Simulation summary

We ran transition-state theory on optB88-vdW//r2SCAN+rVV10 (no better than guessing on published processes) on the initial uptake of tetrakis(ethylmethylamido)hafnium with no inhibitor on bare Cu(111) versus α-cristobalite SiO2(101) with 4.9 single silanols per nm² (precursor at 10 Pa) (remark: r2SCAN+rVV10 missed its lab check on sticking probabilities; first steps on ideal surfaces, not a film's selectivity; this approach missed its lab check on selectivity; uptake on Cu(111) may be too high; uptake on hydroxylated cristobalite may be too high) and found that its log10(r(Cu(111))/r(hydroxylated cristobalite)) at 150 °C is 0.0, its log10(r(Cu(111))/r(hydroxylated cristobalite)) at 250 °C is 0.0 and its log10(r(Cu(111))/r(hydroxylated cristobalite)) at 350 °C is -0.3.